DFT results

Task: estimate the r2SCAN ΔSCF on r2SCAN+rVV10 geometries result for an O atom (bonded to H and O; donating an H bond to O) of intact adsorbed H2O2 on clean (001)-oriented monoclinic HfO2 surface (adsorbed at a surface density of 0.95 × 10¹⁴ per cm²) (remark: not checked against measurements; the surface is metastable, as it has a lower form; at best metastable, as a reacted form is lower; a bond of the surface opens).
Answer: initial-state part of the O 1s BE shift, referenced to O bonded to H and O in gaseous H2O2 0.88 eV

Q: What does r2SCAN ΔSCF on r2SCAN+rVV10 geometries give for an O atom (bonded to H and C, and to La of the surface) of intact adsorbed acetic acid on clean hexagonal La2O3(0001) (adsorbed at a surface density of 0.83 × 10¹⁴ per cm²) (remark: not checked against measurements; at best metastable, as a reacted form is lower)?
A: The initial-state contribution to the O 1s core-level shift relative to O bonded to H and C in gaseous AcOH is -1.29 eV.

Task: estimate the r2SCAN ΔSCF on r2SCAN+rVV10 geometries result for a surface O atom (bonded to Si, and to Sb of the adsorbate; 0.3 Å below the adsorbate-free surface's top heavy atom) beside the adsorbed product of the step O-SbCl2* + H2S → O-SbCl(SH)* + HCl (earlier: SbCl3 binds at O-H and loses Cl as HCl) on α-cristobalite SiO2(101) with 4.9 single silanols per nm² (coverage 0.61 per nm²) (remark: its lab check passed, but had no case like this; the product may have lower forms).
Answer: initial-state part of BE(O 1s) − BE(substrate O 1s) -0.19 eV

Q: What does PBEsol ΔSCF on HSE06 geometries give for an O atom (bonded to 2 Si at 1.62 to 1.64 Å with an angle of 146°; 4.3 Å from the defect's centre; 0.5 Å into the amorphous SiO2 from the interface) at a Si vacancy with added 2 H (charge -1; spin moment 1 μB; 3.4 Å into the Si from the interface) in a stack of (001)Si/SiO2 structure (model no. 3) (remark: atoms' shifts narrowly missed their lab check; one small model of the interface)?
A: The O 1s core-level shift in the initial-state approximation, relative to the average for atoms inside the amorphous SiO2 in the absence of the defect is -0.23 eV and the screening contribution to the O 1s binding-energy shift with respect to the average inside the a-SiO2 without the defect is -0.90 eV.

Q: What does r2SCAN ΔSCF on r2SCAN+rVV10 geometries give for an O atom (in C5HF6O2; bonded to C, and to Mg of the surface; accepting an H bond from O; one of 2 alike) of reacted hexafluoroacetylacetone (enol) (split into C5HF6O2 (on Mg) and H (on O)) on clean (100)-oriented MgO surface (adsorbed at a surface density of 0.71 × 10¹⁴ per cm²) (remark: not checked against measurements; other products may be lower)?
A: The initial-state part of the O 1s shift (relative to O bonded to C in gaseous Hhfac) is -1.31 eV.

Q: What does PBEsol ΔSCF on HSE06 geometries give for an O atom (bonded to 1 C at 1.34 Å and 1 Si at 1.64 Å with an angle of 139°; bonded to the added C; 1.3 Å into the amorphous SiO2 from the interface) at interstitial C (charge -1; spin moment 1 μB; 1.2 Å into the amorphous SiO2 from the interface) in a stack of SiO2/4H-SiC(1-100) stack (remark: atoms' shifts narrowly missed their lab check; one small model of the interface)?
A: The initial-state contribution to the O 1s core-level shift relative to the same atom without the defect is -0.48 eV and the final-state relaxation contribution to the O 1s BE shift vs. the same atom with no defect is 0.37 eV.